Calculated properties

| crystal | symmetry | case | method | formation energy [eV per atom] | observed |
|---|---|---|---|---|---|
| monoclinic strontium lanthanum oxide Sr2La2O5 | C2/c, no. 15 | - | DFT-r2SCAN | -3.3 | - |
| tetragonal NpPt2Zn4 intermetallic | P42/mnm, no. 136 | - | DFT-r2SCAN | -0.7 | - |
| α-ZnP2O6 | - | - | DFT-HSE06 | -2.1 | ZnP2O6 (phase not stated): formation enthalpy = -497.9 kcal/mol (single crystal, 298.15 K) |
| orthorhombic perovskite NdLuO3 | - | - | DFT-r2SCAN | -3.7 | - |
| orthorhombic LaAg(CO3)2 | Pmc21, no. 26 | - | r2SCAN+rVV10 | -2.0 | - |
| monoclinic magnesium cadmium sulfide Mg2CdS3 | C2/m, no. 12 | - | r2SCAN+rVV10 | -1.4 | - |
| Hf14ZrTcO32 | P1 | - | DFT-r2SCAN | -3.6 | - |
| tetragonal sodium mercury oxide Na2HgO2 | I4/mmm, no. 139 | - | DFT-r2SCAN | -1.2 | - |
| tetragonal MgAl2SiN4 | I-42m, no. 121 | - | r2SCAN+rVV10 | -1.5 | - |
| LiIrAl2 | Fm-3m | - | DFT-r2SCAN | -0.8 | - |
| rhombohedral aluminum sulfide AlS | R-3m, no. 166 | - | r2SCAN+rVV10 | -1.0 | - |
| tetragonal Tl2HgSiTe4 | I-42m, no. 121 | - | r2SCAN+rVV10 | -0.3 | - |
| monoclinic cobalt nickel aluminum silicide CoNi2AlSi5 | C2/c, no. 15 | - | DFT-r2SCAN | -0.4 | - |
| Sc5NbN6 | C2/m | - | DFT-r2SCAN | -2.1 | - |
| orthorhombic cesium tin oxide Cs2Sn2O3 | Pnma, no. 62 | - | DFT-r2SCAN | -1.6 | - |
| tetragonal bismuth gallium oxide BiGaO4 | I41md, no. 109 | without spin polarization | r2SCAN+U+rVV10 | -1.5 | - |
| monoclinic La2Ti2SiO9 | P21/c, no. 14 | - | DFT-r2SCAN | -3.5 | - |
| trigonal barium lead aluminum oxide Ba7PbAl16O32 | P3, no. 143 | - | r2SCAN0 | -3.3 | - |
| tetragonal MnFeGa intermetallic | P4/mmm, no. 123 | - | DFT-r2SCAN | -0.1 | - |
| tetragonal zinc beryllium selenide ZnBeSe2 | I-42d, no. 122 | - | r2SCAN+rVV10 | -0.9 | - |
| hexagonal CaMg4Zn intermetallic | P63/mmc, no. 194 | - | DFT-r2SCAN | -0.1 | - |
| KAg2BiS3 | P-1 | - | r2SCAN+rVV10 | -0.5 | - |
| trigonal lithium zirconium telluride LiZr3Te6 | P-3m1, no. 164 | - | r2SCAN+D4 | -1.1 | - |
| La8Te2S2I5 | P-3m1 | - | r2SCAN+rVV10 | -1.7 | - |